DFT results

We ran r2SCAN+rVV10 on the reaction Ru(cymene)(chd·H)* + H2 → RuH(cymene)* + chd·H2 on β-Si3N4(0001) with 6.0 OH and 6.0 NH per nm², carrying the product of O-H* + Ru(cymene)(chd) → O-Ru(cymene)(chd·H)* (1.50 nm² cell) (remark: the slab has a lower form) and found that its length of the new Ru-H bond in the product is 1.61 Å.